Simulation summary

Task: estimate the GGA-PBEsol result for B2 PtAl [Pm-3m] (remark: without LO-TO splitting).
Answer: highest zone-center phonon frequency 225 cm-1

Task: estimate the GGA-PBEsol result for ordered Si0.25Ge0.75 [C2/m, monoclinic].
Answer: mean distance from the Si site to its 4 nearest neighbours 2.406 Å